Calculated properties

Formula	Symmetry	Case	Method	COOH adsorption energy from a machine learning potential (structure relaxed with that potential, not DFT) [eV]	HCOO adsorption energy from a machine learning potential (structure relaxed with that potential, not DFT) [eV]	E_ads(COOH) − E_ads(HCOO) (MLIP energies, MLIP-relaxed geometry, no DFT relaxation) [eV]
Fe7Co2	#164	(11-20) face, slab: large	learned potential, on a structure that it relaxed and DFT didn't	-1.16	-1.63	0.472
HoFe6Ga6	Immm	(010) surface, slab: large	learned potential, on a structure that it relaxed and DFT didn't	-0.88	-2.51	1.626